{"compound": "Ba5H2S2I4", "space_group": "Cmcm", "method": "DFT (r2SCAN)", "formation energy [eV per atom]": -1.76}
{"compound": "SrZnBi2", "space_group": "I4/mmm", "system": "wavelength: 677, thickness: 10", "method": "r²SCAN, for the best-conducting or the mean polarisation", "remark": "above a zero of ε1 at 1.56 eV that is too damped to count", "ħω_p of the lowest plasmon (most conductive polarisation or polarisation average) [eV]": 12.46}